When the recoil ejection of O from the surface of (110) surface of aluminum, initially bare, with 1.1 oxygen atoms added per square nanometer (PKA: outermost O with 3 O–Al bonds to the surface, E_PKA = 9.075 eV, direction: outward normal, cell: 0.90 nm², temperature: 0 K, one trajectory) is calculated with r2SCAN molecular dynamics, the O restoring force (t = 64.16 fs) is 0.52 eV/Å and the O restoring force (t = 82.97 fs) is 0.24 eV/Å.